First-principles data

## monoclinic Sr2HgPBi (No. 11), neutral v_Sr defect (3-fold site), 30-atom host supercell
DFT (r2SCAN) results
average outward relaxation of the first-neighbor shell around the defect: 0.138 Å
largest host-atom relaxation distance: 0.238 Å

## tetragonal CaRuO4 (calcium ruthenium oxide) (No. 80), neutral v_Ca defect, 24-atom host supercell
DFT (r2SCAN) results
average outward relaxation of the first-neighbor shell around the defect: 0.080 Å
largest host-atom relaxation distance: 0.133 Å

## hexagonal MoSTe (No. 187), neutral v_S defect, 54-atom host supercell
r2SCAN+rVV10 results
average outward relaxation of the first-neighbor shell around the defect: 0.147 Å
largest host-atom relaxation distance: 0.234 Å

## orthorhombic LaY3As4 (lanthanum yttrium arsenide) (No. 65), neutral Y_La defect, 32-atom host supercell
DFT (r2SCAN) results
average outward relaxation of the first-neighbor shell around the defect: -0.067 Å
largest host-atom relaxation distance: 0.070 Å

## triclinic AuSnAs (gold tin arsenide) (No. 1), neutral As_Au defect, 36-atom host supercell
DFT (r2SCAN) results
average outward relaxation of the first-neighbor shell around the defect: 0.036 Å
largest host-atom relaxation distance: 0.179 Å

## monoclinic In4Ga3AlP8 (indium gallium aluminum phosphide) (No. 8), neutral v_P defect (next to 1 Al and 3 In), 32-atom host supercell
DFT (r2SCAN) results
average outward relaxation of the first-neighbor shell around the defect: -0.193 Å
largest host-atom relaxation distance: 0.321 Å

## trigonal intermetallic Ni2Au3CuSn6 (No. 164), neutral Cu_Au defect (next to 1 Cu, 1 Ni and 6 Sn), 36-atom host supercell
DFT (r2SCAN) results
average outward relaxation of the first-neighbor shell around the defect: -0.077 Å
largest host-atom relaxation distance: 0.088 Å

## Cr3N (P312), neutral Cr vacancy, 24-atom cell
DFT (r2SCAN) results
average outward relaxation of the first-neighbor shell around the defect: -0.040 Å
largest host-atom relaxation distance: 0.189 Å

## cubic intermetallic MoPd12 (No. 204), neutral v_Pd defect, 26-atom host supercell
DFT (r2SCAN) results
average outward relaxation of the first-neighbor shell around the defect: -0.043 Å
largest host-atom relaxation distance: 0.121 Å

## hexagonal intermetallic SrMg3Ag2 (No. 191), neutral v_Sr defect, 36-atom host supercell
DFT (r2SCAN) results
average outward relaxation of the first-neighbor shell around the defect: 0.008 Å
largest host-atom relaxation distance: 0.077 Å

## hexagonal intermetallic Y3Rh3In2 (No. 193), neutral In_Rh defect, 32-atom host supercell
DFT (r2SCAN) results
average outward relaxation of the first-neighbor shell around the defect: 0.070 Å
largest host-atom relaxation distance: 0.271 Å

## rhombohedral Sn2Pb2SSe3 (No. 166), neutral v_Sn defect, 32-atom host supercell
DFT (r2SCAN) results
average outward relaxation of the first-neighbor shell around the defect: 0.121 Å
largest host-atom relaxation distance: 0.230 Å